Computed values

At the HSE level, oxygen substituting for fluorine (O(F)) in BaF6Pb [R-3m] (doped with 8.33% oxygen) shows a computed largest E_g near the Fermi energy of 3.974 eV, a computed energy separation between the highest filled and lowest empty states of 3.974 eV, a total magnetic moment per cell of 1 μB and a maximum local spin moment of 0.917 μB.
According to GGA-PBEsol, AgSn4 [Ccce] has a mean atomic volume of 24.9 Å³ per atom.
At the mBEEF level, CuGaIn2 [P4/mmm] shows a D(E) averaged from about 0.4 eV below to about 0.4 eV above E_F of 0.391 states/eV per atom.
At the HSE level, Se3Tl2Zr (010) [P21/m] (slab thickness = 6.0 Å) shows a specific surface energy of 0.31 J/m2.
According to HSE, nickel substituting for palladium (Ni(Pd)) (site 3 of 3) in Pd5Zn6 [C2/m] (1 out of 15) has a D(E) averaged from about 0.4 eV below to about 0.4 eV above E_F of 0.241 states/eV per atom.
At the GGA-PBEsol level, Ag2Cu6NiRh3 [I4mm] shows a mean atomic volume of 12.8 Å³ per atom.
According to SOGGA, the (100) surface of K2MgSnTe4 [I-42m] (4.3 Å film) has an E_vac − E_VBM of 5.45 eV.
According to GGA-PBEsol, Al3Fe2Si [Fd-3m] has a D(E) averaged from about 0.4 eV below to about 0.4 eV above E_F of 0.597 states/eV per atom.